Calculated properties

compound, space group, case, theory, result
delta-Ni2Si, -, "ε_[001] = -0.5%, uniaxial", GGA-PBEsol, "density of states within about 0.4 eV of the Fermi level 0.412 states/eV per atom; energy relative to the unstrained cell 0.229 meV/atom; uniaxial stress, positive in tension -1.257 GPa"
Ti3Mo3CN5, "P3m1, #156", -, rSCAN, density of states within about 0.4 eV of the Fermi level 0.475 states/eV per atom
TaNb3O8, "Pmmm, #47", "biaxial ε_∥ = +2%, (010) plane", revTPSS, density of states within about 0.4 eV of the Fermi level 0.498 states/eV per atom
Ta3Co8Al, C2/m, at 1.5 GPa, GGA-PBE, density of states within about 0.4 eV of the Fermi level 0.690 states/eV per atom